First-principles data

formula, space group, system, method, result
Ru3S2Sn2, R-3m, "neutral V_{Sn} (6-fold site), 28-atom cell, chemical potentials of the pure elements", PBEsol, ΔE_f 3.41 eV
S6Se2TaW3, Pmm2, "Cl_{Se}, 1 out of 4", rev-vdW-DF2, density of states within about 0.4 eV of the Fermi energy 0.176 states/eV per atom
Co8Cu, I4/mmm, "(001) surface, 5.2 Å film", MEAM (force field), surface energy σ 2.15 J/m²
Ga2La5Ru3, I213, "Sn_{Ga}, 1 out of 8", SevenNet-0 (machine-learned potential), ΔE_sub -0.22 eV